According to PBEsol ΔSCF on r2SCAN+rVV10 geometries, a Si atom (in Cl5Si2; bonded to 3 Cl and Si) of the adsorbed product of the step Ge-H* + Si2Cl6 → Ge-Si(SiCl3)Cl2* + HCl (SiCl3 = trichlorosilyl) on H-covered Ge(100)-p(2×1) with all dimers doubly occupied (one H per dimer Ge) (adsorbate coverage of 0.78 per nm²) (remark: its lab check passed, but had no case like this; the product may have lower forms) has a core-level Si 2p3/2 binding energy (from the vacuum level of the adsorbate-free surface, calibrated to one measured line) of 107.23 eV.

At the r2SCAN ΔSCF on r2SCAN+rVV10 geometries level, a Si atom (in Cl3Si; bonded to 3 Cl, and to Si of the surface) of the adsorbed product of the step Si-H* + SiCl4 → Si-SiCl3* + HCl on Si0.5Ge0.5(100)-(2×1) with the dangling bond of every dimer atom saturated by one H (adsorbate coverage of 0.82 per nm²) (remark: its lab check passed, but had no case like this; one random arrangement of the alloy; the product may have lower forms) shows a core-level Si 2p3/2 binding energy (from the vacuum level of the adsorbate-free surface, calibrated to one measured line) of 106.96 eV, a core-level Si 2p3/2 binding-energy shift (relative to the substrate's own line) of 3.01 eV, an initial-state part of the Si 2p3/2 shift (relative to the substrate's own line) of 2.00 eV and a final-state (screening) part of the Si 2p3/2 shift (relative to the substrate's own line) of 1.01 eV.

At the r2SCAN ΔSCF on r2SCAN+rVV10 geometries level, a Si atom (in C6H18BiClSbSi2; bonded to 3 C and Sb; one of 2 alike) of the adsorbed product of the step O-BiCl2* + Sb(SiMe3)3 → O-BiCl(Sb(SiMe3)2)* + SiMe3Cl (earlier: BiCl3 binds at O-H and loses Cl as HCl) on (101) face of alpha-cristobalite SiO2 carrying 4.9 hydroxyls per square nanometre as single silanols (adsorbate coverage of 0.61 per nm²) (remark: its lab check passed, but had no case like this; the product may have lower forms; less sure, as electrons probably drifted into a level that the hole pulls down) shows a core-level Si 2p3/2 binding energy (from the vacuum level of the adsorbate-free surface, calibrated to one measured line) of 105.38 eV, a core-level Si 2p3/2 binding-energy shift (relative to the substrate's own line) of -3.27 eV and a final-state (screening) part of the Si 2p3/2 shift (relative to the substrate's own line) of -1.16 eV.

According to PBEsol ΔSCF on r2SCAN+rVV10 geometries, a Si atom (in SiH2; bonded to 2 H, and to 4 Mo of the surface) of reacted SiH3Cl (split into SiH2 (on Mo), H (on Mo) and Cl (on Mo)) on clean Mo(110) (adsorbate coverage of 0.89 per nm²) (remark: its lab check passed, but had no case like this; other products may be lower) has a core-level Si 2p3/2 binding energy (from the Fermi level, calibrated to one measured line) of 99.29 eV.

According to PBEsol ΔSCF on r2SCAN+rVV10 geometries, a surface Si atom (bonded to 2 Si and 4 Ti, and to Si of the adsorbate; 0.1 Å above the adsorbate-free surface's top heavy atom; one of 2 alike) beside intact adsorbed SiH2 on bare C54-TiSi2(001) (coverage 0.64 per nm²) (remark: its lab check passed, but had no case like this; the thin slab distorts; the surface is metastable, as it has a lower form) has a core-level Si 2p3/2 binding energy (from the Fermi level, calibrated to one measured line) of 99.37 eV and a core-level Si 2p3/2 binding-energy shift (relative to the substrate's own line) of 0.21 eV.

At the PBEsol ΔSCF on r2SCAN+rVV10 geometries level, a surface Si atom (bonded to 4 Si, and to Ru of the adsorbate; 1.9 Å below the adsorbate-free surface's top heavy atom) beside reacted RuO4 (split into HO3Ru (with H from the slab, on Si) and O (on Si)) on fully H-covered Si(110) (one terminal H per top Si) (adsorbate coverage of 0.80 per nm²) (remark: its lab check passed, but had no case like this; other products may be lower) shows a core-level Si 2p3/2 binding energy (from the vacuum level of the adsorbate-free surface, calibrated to one measured line) of 104.21 eV and a core-level Si 2p3/2 binding-energy shift (relative to the substrate's own line) of 0.18 eV.

At the RPBE ΔSCF on r2SCAN+rVV10 geometries level, a Si atom (in SiH2; bonded to 2 H, and to 3 W of the surface) of reacted SiH3Cl (split into SiH3 (on W) and Cl (on W)) on bare W(110) (coverage 0.88 per nm²) (remark: its lab check passed, but had no case like this; other products may be lower) shows a core-level Si 2p3/2 binding energy (from the Fermi level, calibrated to one measured line) of 99.82 eV.

According to PBEsol ΔSCF on r2SCAN+rVV10 geometries, a Si atom (bonded to 4 O, and to O of the surface) of intact adsorbed Si(OEt)4 on hydroxylated monoclinic ZrO2(-111) surface (4.5 bridging OH/nm²) (adsorbate coverage of 0.75 per nm²) (remark: its lab check passed, but had no case like this; a bond of the surface opens) has a core-level Si 2p3/2 binding energy (from the vacuum level of the adsorbate-free surface, calibrated to one measured line) of 107.41 eV.

At the HSE06 ΔSCF on r2SCAN+rVV10 geometries level, a Si atom (in Cl3Si; bonded to 3 Cl, and to O of the surface) of reacted SiCl4 (split into Cl3Si (on O) and Cl (on In)) on clean bixbyite In2O3(111) surface (adsorbate coverage of 0.56 per nm²) (remark: its lab check passed, but had no case like this; other products may be lower) shows a core-level Si 2p3/2 binding energy (from the vacuum level of the adsorbate-free surface, calibrated to one measured line) of 108.90 eV.

According to PBEsol ΔSCF on r2SCAN+rVV10 geometries, a surface Si atom (bonded to 3 N, and to C of the adsorbate; 0.3 Å below the adsorbate-free surface's top heavy atom) beside reacted Mo(CO)6 (split into C5MoO5 (on N and Si) and CO (on N and Si)) on pristine β-Si3N4(0001) (adsorbate coverage of 0.67 per nm²) (remark: its lab check passed, but had no case like this; the surface is metastable, as it has a lower form; other products may be lower) has a core-level Si 2p3/2 binding energy (from the vacuum level of the adsorbate-free surface, calibrated to one measured line) of 107.04 eV and a core-level Si 2p3/2 binding-energy shift (relative to the substrate's own line) of 0.31 eV.

According to PBEsol ΔSCF on r2SCAN+rVV10 geometries, a surface Si atom (bonded to 4 Ni and Si, and to C of the adsorbate; level with the adsorbate-free surface's top heavy atom; one of 2 alike) beside intact adsorbed pyrrole on bare NiSi (010) substrate (Pnma axes, b < a, c) (adsorbate coverage of 0.89 per nm²) (remark: its lab check passed, but had no case like this; the thin slab distorts; the surface is metastable, as it has a lower form) has a core-level Si 2p3/2 binding energy (from the Fermi level, calibrated to one measured line) of 99.46 eV and a core-level Si 2p3/2 binding-energy shift (relative to the substrate's own line) of -0.30 eV.

According to RPBE ΔSCF on r2SCAN+rVV10 geometries, a Si atom (bonded to O and 3 C) of intact adsorbed SiMe3(OH) on clean Cu(111) (adsorbate coverage of 1.14 per nm²) (remark: its lab check passed, but had no case like this; the hole is probably overscreened in this small cell) has a core-level Si 2p3/2 binding energy (from the Fermi level, calibrated to one measured line) of 101.33 eV.